TiNi2Si3 [I4/mmm], (101) surface, 3.7 Å film; optPBE-vdW (remark: doubtful: it includes the strain energy of another functional's geometry); surface formation energy: 1.90 J/m2